Computed values

## a 6-atom Ir cluster on α-cristobalite SiO2(101) with 4.9 Si-CH3 per nm²
r²SCAN+rVV10 results
remark: this method missed its lab check; reactions weren't searched for, so a lower one may exist
energy of the surface-bond-breaking configuration relative to the lowest-energy intact configuration: -1.31 eV

## Pd cluster of 5 atoms on the Si(111) surface, each top Si site bearing a single CH3
r²SCAN+rVV10 results
remark: this method missed its lab check; reactions weren't searched for, so a lower one may exist
energy of the surface-bond-breaking configuration relative to the lowest-energy intact configuration: -6.58 eV